- a-SiO2 after densification, one Xe atom, at one cell's lowest site, centred 2.69 Å from the nearest atom of the undisturbed glass, closest contact Xe to O 3.01 Å, at rest: r2SCAN+rVV10 (remark: the glass is a bond-switching model) Bader charge of Xe 0.06 e, largest displacement of an atom of the glass 0.38 Å, strain energy of the glass 0.35 eV
- C96H54 model of a-C:H at 36 at% H, one Xe atom, at one cell's bottleneck, centred 1.63 Å from the nearest atom of the undisturbed glass, closest contact Xe to H 2.22 Å, at the transition state: r2SCAN+rVV10 (remark: the glass is a bond-switching model) Bader charge of Xe 0.06 e, largest displacement of an atom of the glass 0.64 Å, strain energy of the glass 1.32 eV
- methylated silica glass (SiCOH) with three Si atoms per methyl group (simulation cell Si30C10O55H30), one Xe atom, at one cell's bottleneck, centred 2.05 Å from the nearest atom of the undisturbed glass, closest contact Xe to H 2.82 Å, at the transition state: r2SCAN+rVV10 (remark: the glass is a bond-switching model) Bader charge of Xe 0.05 e, largest displacement of an atom of the glass 1.96 Å, strain energy of the glass 0.46 eV